{"formula": "La4Al3GaO12", "sg": "P-1", "xc": "B3LYP", "average volume per atom [Å3/atom]": 11}
{"formula": "SrSn₄Se₅", "sg": "Immm", "xc": "OFR2", "remark": "doubtful: the gap is so narrow that the bands may be inverted", "electron effective mass [m_0]": 0.15}
{"formula": "PdPtNi₂GeSi", "sg": "P4mm", "xc": "MACE-MPA-0 (machine-learned potential)", "average volume per atom [Å3/atom]": 13}
{"formula": "Ti2RuZn", "sg": "P4/mmm", "case": "+2% uniaxial strain along [001]", "xc": "DFT (r2SCAN)", "lowest ω_opt(Γ) (< 0 if imaginary) [cm⁻¹]": 152.8}